Simulation summary

Formula	Space group	measured	Method	Result
Cu6Fe2SnS8	P-4m2	-	HSE	calculated least direct gap 1.20 eV
Mg3AsN	P6_3/mmc, #194	-	HSE	calculated least direct gap 1.88 eV; calculated band gap with spin-orbit coupling 1.81 eV
CH4S6	R3	-	HSE	calculated least direct gap 3.01 eV
Al2Si2O7	P-31m	-	r²SCAN	calculated least direct gap 6.65 eV
RbK2NaMg6Sn2O12	C2/m, #12	-	HSE	calculated least direct gap 4.66 eV
Ba2Si5N8	Pmn2_1, #31	optical gap 3.98 eV (approximate), optical gap 4.0 eV (reflection spectrum)	HSE	calculated least direct gap 4.13 eV; calculated band gap with spin-orbit coupling 4.13 eV
Ag2CuPS4	I-42m	-	HSE	calculated least direct gap 1.70 eV; density 4.45 g/cm³
CsBiHf2S6	C2/m, #12	-	HSE	calculated least direct gap 2.02 eV